{"compound": "CF₂ on a (2×2)-O overlayer at hcp hollows on Ru(0001), θ_O = 1/4 ML", "system": "molecularly adsorbed at 0.99 per nm²", "method": "r²SCAN+rVV10", "remark": "a lower site may have been missed; at best metastable, as a reacted form is lower in r2SCAN+rVV10", "total Bader charge summed over the adsorbate atoms, net of nuclear charge [e]": -0.44, "ΔΦ_ads [eV]": 0.21}